DFT results

When an O atom (bonded to 1 Ga and 2 Zn; 1.70 Å from the defect) at an O vacancy holding two H (charge +2; as one H on metal and a hydroxyl; the missing O was bonded to 1 In and 3 Zn; nearest metals Zn at 2.0 Å, Zn at 2.0 Å, In at 2.1 Å, Zn at 2.4 Å and Zn at 3.6 Å) in amorphous In-Ga-Zn oxide (In:Ga:Zn = 1:1:2) is calculated with r2SCAN (remark: such values missed their lab check; a learned potential made the glass), the ¹⁷O quadrupole coupling constant (C_Q) is -4.82 MHz and the EFG tensor asymmetry is 0.43. We ran r2SCAN on an O atom (bonded to 1 In and 2 Zn at 1.87 to 2.08 Å) in reduced-density amorphous InGaZnO4 (ρ = 5.53 g cm⁻³) (defect-free, melt-quenched sample 8) (remark: such values missed their lab check; a learned potential made the glass) and found that its ¹⁷O quadrupole coupling constant (C_Q) is 4.40 MHz and its EFG tensor asymmetry is 0.56. When an Al atom (bonded to 3 O at 1.75 to 1.80 Å and 2 Pt at 2.55 to 2.73 Å; 2.2 Å into the amorphous Al2O3 from the electrode's outer plane) in a stack of a-Al2O3 with Pt(111) top and bottom electrodes is calculated with LAK ΔSCF on r2SCAN geometries (remark: atoms' shifts narrowly missed their lab check; one small model of the interface; the oxide's binding energies are probably too high), the BE(Al 2p) from the Fermi level after calibration against a single measured line is 73.28 eV. We ran r2SCAN+rVV10 on layered hexagonal (held flat) Ga0.75Sc0.25N with Y on 12.5% of the cation sites (stress-free, one quasi-random Ga30Sc12Y6N48 cell) (remark: the same calculation in HSE06 missed its lab check) and found that its calculated bandgap (counting any defect levels) is 1.8 eV. We ran r2SCAN on aluminum-doped ZrO2 in the polar Pca2_1 phase, Al on 18.8% of cation sites with compensating V_O on 4.69% of O sites (σ = 0, single SQS configuration, Zr26Al6O61) (remark: not checked against measurements; the polar phase is strongly distorted) and found that its Hill average of the bulk modulus, KH is 178 GPa and its VRH shear modulus is 73 GPa. We ran r2SCAN on O at the (11-22)[1-100] symmetric tilt grain boundary in hcp Ru (one solute atom per 0.95 nm²) (remark: not checked against measurements; the host has moments that may be an artifact) and found that its free surface segregation energy of an interstitial solute relative to bulk Ru, solute left in place on cleaving (< 0 when bound) is -4.25 eV. We ran r2SCAN + T-matrix and Boltzmann transport on C_{O} in sapphire (Al2O3) (spin-1/2 defect with q = -1, phonon-electron scattering omitted, mean over crystal directions) (remark: this method missed its lab check on dopants that give free carriers; the defect's scattering is probably a little low; leaves out scattering by the defect's spin or reorientation) and found that its kL (300 K, defect conc. 1e17 cm⁻³) is 39.5 W m-1 K-1, its lattice thermal conductivity κL (300 K, 1e18 defects/cm³) is 39.5 W m-1 K-1, its phonon thermal conductivity at 300 K and a defect density of 1 × 10¹⁹ cm⁻³ is 39.2 W m-1 K-1, its κL at 300 K with 1 × 10²⁰ defects/cm³ is 36.8 W m-1 K-1 and its phonon thermal conductivity at 300 K and a defect density of 1 × 10²¹ cm⁻³ is 27.1 W m-1 K-1. When an isolated pair of neutral He and Al atoms (lowest electronic state found, classical scattering by the repulsive part of the potential, by centre-of-mass energy) is calculated with scalar-relativistic ωB97M-V (remark: not checked against measurements), the elastic momentum-transfer cross section Qm at 100 eV is 1.11 Å², the elastic momentum-transfer cross section Qm at 300 eV is 0.451 Å², the elastic momentum-transfer cross section Qm at 1000 eV is 0.133 Å² and the elastic momentum-transfer cross section Qm at 3000 eV is 0.0380 Å².